thermal ALD, film: MoSi₂, starting surface: tetragonal MoSi₂(112), Si-terminated, pulse sequence: MoO₂Cl₂, SiH₂I₂, doses: 10 Pa for 2 s then 100 Pa for 10 s, with 5 s purges
functional: a mean-field microkinetic model on optB88-vdW//rev-vdW-DF2 (worse than guessing on published processes)
remark: this model missed its lab check; some by-products' volatility is assumed; saturation is unsure, as dense layers rebuild the surface; no growth of MoSi2, with solid SiO2 favoured; that may be false, as this functional puts deposition too far uphill; not yet steady
net growth per cycle of molybdenum at a deposition temperature of 200 °C: 0.00 atoms/nm²
net growth per cycle of silicon at a deposition temperature of 200 °C: 0.00 atoms/nm²
net growth per cycle of molybdenum at a deposition temperature of 300 °C: 0.00 atoms/nm²
net growth per cycle of silicon at a deposition temperature of 300 °C: 0.051 atoms/nm²

H-covered Ge(001)-2×1, reaction SiCl2(g) + H* → SiHCl2* (insertion in a surface bond) at a surface Ge atom, 2.56 nm² cell
functional: transition-state theory on r2SCAN+rVV10
remark: not checked against measurements
log10(rate/s⁻¹) per free site from the gas at 1 Torr, 300 °C: 1.9
log10(rate/s⁻¹) per free site from the gas at 1 Torr, 400 °C: 1.9
log10(rate/s⁻¹) per free site from the gas at 1 Torr, 500 °C: 1.9
log10 of the rate constant in s⁻¹ from the adsorbed state at 300 °C: 7.4
log10 of the rate constant in s⁻¹ from the adsorbed state at 400 °C: 8.2
log10 of the rate constant in s⁻¹ from the adsorbed state at 500 °C: 8.8